Calculations on a bilayer of ZrSSe (Se-Zr-S from the bottom) on SnS2 in AbC CaB stacking (stacking written from the bottom layer up, anion sites capitalized, lattice mismatch fully accommodated by strain) with LDA (remark: not checked against measurements) yield an E − E(AbC AbC) of 93.99 meV per unit cell, a distance from the top atomic plane of the lower layer to the bottom atomic plane of the upper layer of 3.546 angstrom and an electrostatic potential difference (vacuum above minus vacuum below) of -92.6 mV.